Simulation summary

RbTlCuAuI₄ (space group C2) by PBEsol+D3(BJ) (remark: doubtful: it includes the strain energy of another functional's geometry) -> mixing enthalpy with respect to I222 RbTlAu₂I₄ and I222 RbTlCu₂I₄ -7.738 meV atom⁻¹